Calculated properties

Formula, Symmetry, Case, Functional, Remark, Mean electron mass [electron masses], measured
rhombohedral Mg6ZnO7, "R-3m, #166", -, GGA-PBE, -, 0.43, -
trigonal InGaS2, "P-3m1, #164", -, optB88-vdW, -, 0.13, -
orthorhombic Sc3TaO7, "C2221, #20", "(001)-plane biaxial strain: +2%, cell clamped out of plane", revTPSS, -, 1.34, -
AgBiCl4, -, "2D form, lattice fixed to that of NaBiCl4", GGA-PBE, doubtful, 0.58, -
trigonal Ga5InP6, "P3m1, #156", lattice fixed to that of Ga5InAs6, DFT-LDA, -, 0.04, -
orthorhombic Sr2ZrSnO6, "Pmm2, #25", -, GGA-PBEsol, -, 0.32, -
monoclinic BiPN2Cl4, "Cm, #8", -, DFT-LDA, doubtful, 1.55, -
trigonal GeSi7C8, "P3m1, #156", uniaxially strained by -2.25% along [0001], GFN1-xTB (tight binding), -, 0.55, -
fluorite HfO2, -, -, GGA-PBE, -, 0.82, -
CdZnSSe, P3m1, "-3% biaxial strain in the (0001) plane, other dimensions held", GGA-PBEsol, -, 0.09, -
trigonal TiAsCl, "P3m1, #156", -, PBE+D3(BJ), doubtful, 4.34, -
TlI-type SnS, -, "uniaxial [001] strain of +2.4%, laterally clamped", DFT-LDA, -, 0.21, "unstrained SnS (Pnma): electron mass 0.45 m_e (density-of-states, approximate)"